Task: estimate the r²SCAN result for intermetallic In4FeRu3Ga4 in Imm2 (remark: doubtful: it includes the strain energy of another functional's geometry).
Answer: enthalpy of mixing ΔH_mix from the Cmcm end members InRuGa and InFeGa 5.896 meV per atom